DFT results

Task: estimate the rev-vdW-DF2 result for a bilayer of GaSe-type GaInS2 (S-In-Ga-S from the bottom) on HfSe2 midway between AbC AccA and AbC BaaB stacking (atomic planes listed from the bottom, A/B/C for anions, layers strained to share one in-plane unit cell) (remark: not checked against measurements; sensitive to the choice of valence shells).
Answer: energy relative to AbC AccA stacking 20.22 meV per unit cell and van der Waals gap (distance between facing atomic planes) 3.149 Å

Q: What does r2SCAN+rVV10 give for an antiparallel bilayer of GaSe-type AlSe on ZrS₂ in AbC BaaB stacking (atomic planes listed from the bottom, A/B/C for anions, layers strained to share one in-plane unit cell) (remark: not checked against measurements)?
A: The energy relative to AbC AccA stacking is 11.96 meV per unit cell, the van der Waals gap (distance between facing atomic planes) is 3.257 Å, the potential step (top vacuum minus bottom vacuum) is 35.8 mV, the interlayer shear mode frequency in the rigid-layer approximation is 13.1 1/cm, the layer-breathing mode (LBM) frequency for rigid layers is 32.1 1/cm and the net electron gain of the top layer from the bottom layer is -1.11 ×10¹² cm⁻².

Task: estimate the rev-vdW-DF2 result for a bilayer of GaSe-type Ga2SeTe (Se-Ga-Ga-Te from the bottom) on SnSe2 midway between AbC AccA and AbC BaaB stacking (sites lettered from the bottom, anions in capitals, strained to a common lattice) (remark: not checked against measurements; rough, as the gap is nearly or fully closed; sensitive to the choice of valence shells).
Answer: energy relative to AbC AccA stacking 17.80 meV per unit cell and van der Waals gap (distance between facing atomic planes) 3.195 Å

Q: What does r2SCAN+rVV10 give for an antiparallel bilayer of GaSe-type AlSe on HfSe2 with its upper layer shifted 5/6 of the cell's long diagonal from AbC CbbC stacking (sites lettered from the bottom, anions in capitals, strained to a common lattice, AbC AccA is at 1/3) (remark: not checked against measurements)?
A: The energy relative to AbC AccA stacking is 45.63 meV per unit cell, the van der Waals gap (distance between facing atomic planes) is 3.597 Å and the potential step (top vacuum minus bottom vacuum) is 88.2 mV.